DFT results

Bi$_2$STeI$_2$, $\mathrm{S_{Te}}$[0] in a sheet, calculated in a cell of 36 atoms by r2SCAN+D4 (remark: doubtful) => valence band maximum below the vacuum level 6.39 eV
CaNi$_2$Cu$_4$(101) (I4/mmm, No. 139), 7.6 Å thick film by HSE06 hybrid DFT => calculated E$_{gap}$ 0.00 eV
PdAl3 (P21/m), Zn substituting for Al (3-fold site), 1 in 36 by r2SCAN meta-GGA => DOS within ~0.4 eV of E$_F$ 0.242 states/eV per atom
Na2AuCoO4 (Amm2), (010) surface, 9.0 Å film by HSE06 hybrid DFT (remark: not the ground state) => CBM depth below vacuum 3.08 eV
Nb$_2$Sn$_4$S$_6$Se$_5$Cl (P3m1, No. 156), far configuration by PBEsol+DMFT => largest persistent d-electron local moment in the paramagnet 0.147 Bohr magnetons, max. d-shell μ$_{inst}$ 1.669 Bohr magnetons
Sr$_2$YAsO$_6$ (R$\bar{3}$, No. 148), $\mathrm{V_{Sr}}$[0], 30-atom supercell, referenced to the pure elements by r2SCAN+D3(BJ) => E$_f$ 9.73 eV
Sn$_3$S$_5$Se, $\mathrm{P_{S}}$ (site 2 of 2) in a sheet, 1 out of 20 by HSE06 hybrid DFT (remark: doubtful) => valence band maximum below the vacuum level 6.76 eV
ordered In$_{0.8}$Ga$_{0.2}$As$_{0.4}$Sb$_{0.6}$(100) (Imm2, No. 44), 4.4 Å thick film by r2SCAN meta-GGA => surface energy γ 0.39 J m⁻²
Fe3Sn7 (Im-3m), neutral H interstitial, 40-atom cell, Fe-rich by SCAN+rVV10 (remark: doubtful: it includes the strain energy of another functional's geometry) => E$_f$ 0.17 eV
Cd6S2Se3Te (P3m1) by PBEsol+D3(BJ) => calculated gap between the highest occupied and lowest unoccupied levels 0.000 eV
RbKAuP (Ama2) by HSE06 hybrid DFT => calculated largest E$_g$ near the Fermi energy 1.549 eV, calculated gap between the highest occupied and lowest unoccupied levels 1.549 eV
ordered PbS$_{0.5}$Se$_{0.25}$Te$_{0.25}$ (Pm, No. 6), $\mathrm{V_{S}}$[0] (site 1 of 2), calculated in a cell of 32 atoms by r2SCAN+rVV10 => average outward displacement of the defect's nearest neighbors -0.049 Å, largest atomic shift in the host crystal 0.308 Å
ordered Hg$_{0.4}$Zn$_{0.6}$S$_{0.8}$Se$_{0.2}$ (Cm, No. 8), $\mathrm{P_{S}}$ (site 3 of 4), 1 out of 20 by HSE06 hybrid DFT => calculated largest E$_g$ near the Fermi energy 1.446 eV, calculated gap between the highest occupied and lowest unoccupied levels 0.000 eV
BeCdSe$_2$(110) (I$\bar{4}$2d, No. 122), 8.0 Å thick film by r2SCAN meta-GGA => CBM depth below vacuum 3.52 eV
K$_2$CaBr$_4$, (100) film, about 12 Å thick, orientation given in the ordered crystal's axes, with iodine in place of the outermost bromine by DFT-LDA => valence band maximum below the vacuum level 6.03 eV
BP (P4$_2$/mnm, No. 136) by r2SCAN meta-GGA => calculated E$_{gap}$ 0.56 eV; vs measured: BP (F-43m): band gap = 2.1 eV
K$_2$NaCrF$_6$(110) (Fm$\bar{3}$m, No. 225), 11.7 Å thick film by DFT (PBEsol) => magnetic moment 0.30 μB/atom
Sc3SbSe2 (C2/c) by r2SCAN meta-GGA => volume per atom 22.1 Å³ per atom
CsBH$_4$, (001) film, about 14 Å thick, orientation given in the ordered crystal's axes, with bromine in place of the outermost hydrogen by TASK => work function 1.69 eV
BaAg$_2$Al$_2$ (I4/mmm, No. 139), $\mathrm{V_{Ag}}$[0], calculated in a cell of 25 atoms by DFT-LDA => DOS within ~0.4 eV of E$_F$ 0.561 states/eV per atom
Ta$_2$MoGa$_2$(100) (P4/mbm, No. 127), 13.4 Å thick film by vdW-DF2 => DOS within ~0.2 eV of E$_F$ 0.625 states/eV per atom
As$_2$Te$_5$ (C2/m, No. 12), $\mathrm{V_{As}}$[0], supercell of 35 atoms, under arsenic-rich conditions by vdW-DF (remark: doubtful: it includes the strain energy of another functional's geometry) => E$_f$ 0.16 eV
γ-PbGe$_4$O$_9$, $\mathrm{Pb_{Ge}}$[0] (site 2 of 3), 28-atom supercell, referenced to the pure elements by r2SCAN+rVV10 => E$_f$ 3.44 eV
V5Co (Cmmm), neutral V vacancy (next to 4 Co and 4 V), 36-atom cell by r2SCAN meta-GGA => DOS within ~0.4 eV of E$_F$ 1.112 states/eV per atom